First-principles data

At the DFT (PBEsol) level, the Al adatom on Al-terminated L10 TiAl(111) (ideal surface with the energetically preferred termination) (remark: the same calculation in r2SCAN missed its lab check on pure metals' adatoms; this ideal face wouldn't be stable in equilibrium) shows an Em (∥ [1-10]) of 1.01 eV and an energy barrier to migration at right angles to [1-10] of 1.08 eV.
At the r2SCAN+rVV10 level, t-phase Hf0.5Zr0.5O2 (P42/nmc) with 6.25% La (cation-site basis) and 1.56% compensating O vacancies (O-site basis) (in-plane lattice fixed to the polar phase's (111) plane at 0% biaxial strain, most stable orientation of this phase, one Hf15Zr15La2O63 special quasirandom structure) (remark: this method missed its lab check; the tetragonal cell is distorted, and is tetragonal only on average) shows an energy above the polar Pca2_1 film of 17.4 meV per formula unit.
At the HSE06 on r2SCAN+rVV10 geometries level, an AbbA BcA-stacked parallel ZrS2-on-GaSe heterobilayer (sites labeled bottom to top, uppercase for anions and lowercase for cations, strained to the same lattice parameter) (remark: not checked against measurements) shows a vacuum-aligned VBM (upper-side vacuum as zero, at 0.17 of the Γ-to-K path) of -6.300 eV, a fraction of the VBM probability density in layer 1 from the bottom of 91 %, a fraction of the VBM probability density in layer 2 from the bottom of 9 %, an E_CBM(M) − E_vac (top side) of -5.048 eV, a contribution of layer 1 from the bottom to the conduction band minimum of 1 % and a contribution of layer 2 from the bottom to the conduction band minimum of 99 %.
According to r2SCAN+rVV10, a rutile TiO2/GeO2 (100) superlattice (2 and 2 cation planes in turn, stress-free, space group Pmn21) (remark: not checked against measurements) has an average Ti–ligand bond length of 1.944 Å, a minimum first-shell bond length R_min of Ti of 1.910 Å, an effective number of nearest neighbors around Ti of 5.9, a maximum titanium offset with respect to its site in the ideal structure of 0.06 Å, an average Ge–ligand bond length of 1.896 Å and a minimum first-shell bond length R_min of Ge of 1.889 Å.